Crystal & Symmetry & Functional & Volume [Å³ per atom] \\
\hline
RhCdZn & P4/mmm & r²SCAN & 18.6 \\